First-principles data

Compound & Symmetry & Case & Method & Remark & log10 of the equilibrium association constant K = [XY]/([X][Y]) in dilute solution at 100 °C (pair and free-solute concentrations per host atom) & log10 of the equilibrium association constant K = [XY]/([X][Y]) in dilute solution at 400 °C (pair and free-solute concentrations per host atom) \\
\hline
cubic Mo & No. 229 & complex of substitutional Ru_Mo with off-centre F_Mo, supercell, N$_{sites}$ = 108 & r²SCAN & not checked against measurements; may include binding to the vacancy beside F; only an order of magnitude, with no vibrational entropy & 6.4 & 3.9 \\
hexagonal Ru & No. 194 & pair of boron and hydrogen interstitials, supercell, N$_{sites}$ = 96 & PBEsol on rescaled r²SCAN geometries & not checked against measurements; only an order of magnitude, with no vibrational entropy & 0.6 & 0.5 \\